r2SCAN predicts that UY₅N₆ in C2/m (remark: the magnetic order is undecided) has a net magnetic moment μ of 0.09 μ_B/atom. r2SCAN+rVV10 predicts that ordered Cd₀.₇₅Zn₀.₂₅Se in P4̄3m has a hydrogenic donor binding energy of 14.7 meV, a hydrogenic donor radius of 49.6 Å and a static dielectric constant for point-charge screening of 9.8. r2SCAN, initial state alone predicts that Sr2IrO4 in I4/mmm (element: Ir) has a mean initial-state Ir 4f7/2 core-level binding energy of 61.53 eV and a range of initial-state Ir 4f7/2 binding energies across sites of 0.00 eV. r2SCAN+rVV10 gives a neutral vacancy on the Hg sublattice in ordered HgSe₀.₇₅S₀.₂₅ in P3₂21 a total magnetic moment change ΔM upon vacancy formation of 0.00 μB. r2SCAN gives Au₄Mn in I4/m a site magnetic moment (max.) of 4.29 μB, a μ_0M of 0.60 T, an absolute value of the spin polarization at E_F of 6 % and a min(E_non-FM) − E_FM of 55 meV per magnetic atom. As measured, it has an ordered moment of 4.15 μB (for Mn, ordered alloy) and a saturation moment per atom of 0.83 μB (Ni4Mo type, 0 K, ordered state). r2SCAN gives RhSi₁₅C₁₆ in Cm a K_0 of 225 GPa. r2SCAN+rVV10 gives Co₂SrF₆ in P3̄1m a volume of 14.1 Å³/atom. r2SCAN predicts that Pt₃PdCo₂ in P4/mmm has a site magnetic moment (max.) of 2.24 μB, a μ_0M of 0.79 T, an absolute value of the spin polarization at E_F of 54 % and a min(E_non-FM) − E_FM of 13 meV per magnetic atom. the study of doping limits (r2SCAN, against HSE06's band edges) predicts that Ba2SiTe4 in P21/m has an n-type doping limit below the conduction band minimum of 0.73 eV. r2SCAN gives AlLa₂Ge₃ in Imm2 a density of 6.04 g/cm³, an energy relative to competing phases of 23 meV/atom, an E_coh of 4.61 eV atom⁻¹ and a density of states at the Fermi level of 0.40 per eV per atom. r2SCAN+U gives W₂BaO₆ in C2/m an E_form of -2.47 eV atom⁻¹. r2SCAN gives Ca₃H₅Cl in Cmcm a density of 2.16 g/cm³, an energy relative to competing phases of 26 meV/atom and an E_coh of 3.15 eV atom⁻¹. r2SCAN gives Fe₇Mn₆ in R3̄m a volume of 12.8 Å³/atom. r2SCAN gives Ga₂MgGeN₄(102) in I4̄2m a specific surface energy of 2.03 J/m^2. r2SCANh predicts that Al₇In₂₄SbP₃₂ in P4̄3m has a theoretical band gap E_g of 0.94 eV. r2SCAN predicts that Sc4Ni2In5 in Pbam has an energy relative to competing phases of 27 meV/atom. r2SCAN predicts that Mo₄VGe₃ in I4/mcm has a density of 9.22 g/cm³, an energy relative to competing phases of 30 meV/atom, an E_coh of 5.05 eV atom⁻¹ and a density of states at the Fermi level of 0.51 per eV per atom. r2SCAN gives CdAg₂SiSe₂S₂ in C2 an E_form of -0.50 eV atom⁻¹. r2SCAN gives Zn₃Hf₅ in P4/mmm a K_0 of 120 GPa. r2SCAN predicts that GaGd₃O₆(110) in Cmc2₁ has a χ (semilocal DFT) of 1.28 eV and an ionization energy (IE) calculated with a semilocal XC functional of 5.42 eV. r2SCAN gives the (201) facet of michenerite (PdBiTe) a specific surface energy of 0.55 J/m^2. r2SCAN gives zinc-blende MgO a net magnetic moment μ of 0.00 μ_B/atom. r2SCAN gives Ir₈As₂₃Se in Pm an E_form of -0.47 eV atom⁻¹. r2SCANh predicts that NbKS₂ in P6₃/mmc has a theoretical minimum vertical gap between the valence and conduction bands of 1.75 eV, a theoretical electronic band gap E_g with SOC included of 1.40 eV, a density of 4.07 g/cm³ and an energy relative to competing phases of -5 meV/atom. r2SCAN predicts that the (10-12) surface of ThPdSi in P63mc has a specific surface energy of 1.34 J/m^2. r2SCAN gives Pt₄Sr₂Si₂As(112) in I4̄m2 a work function φ of 3.96 eV. r2SCAN, Reuss's bound at 300 K gives Ta5Sb4 in I4/m a Reuss bulk modulus K_R at room temperature (r2SCAN) of 104.5 GPa. r2SCAN+rVV10 gives Sc₂Te(001) in C2/m a specific surface energy of 0.79 J/m^2. r2SCAN+rVV10 predicts that Bi₅S₈(100) in F4̄3m has a work function φ of 5.44 eV. PBEsol gives Al₃Pd₄La₂(021) in Cmce a work function φ of 3.21 eV. r2SCAN gives the (112) surface of Pd5InAs in P4/mmm (remark: on (112), nearest to Pd) an activation barrier E_a for H₂S(ads) dissociation calculated with the r2SCAN functional of 0.14 eV, a r²SCAN co-adsorption energy of adjacent H₂S fragments of -1.19 eV and an energy of the H₂S dissociation transition state with the r2SCAN functional of -0.705 eV. HSE06 predicts that Y₆BaSi₃B₆O₂₄F₂ in P3m1 has a net magnetic moment μ of 0.00 μ_B/atom.